With HSE06 on r²SCAN geometries, we obtain for a Ga atom (neighbours O at 1.82, 1.87, 1.88 and 1.89 Å; nearest metal Zn at 3.10 Å; 2.37 Å from the defect) at interstitial H (charge +1; as a hydroxyl; nearest metals Ga at 2.4 Å, Zn at 2.5 Å, Ga at 2.7 Å, Ga at 3.4 Å and Zn at 3.5 Å) in low-density a-InGaZnO4 (ρ = 5.24 g/cm³) (remark: such values missed their lab check; a learned potential made the glass) a ⁷¹Ga NMR quadrupolar coupling parameter C_Q of 12.1 MHz and a quadrupole asymmetry parameter η of 0.70.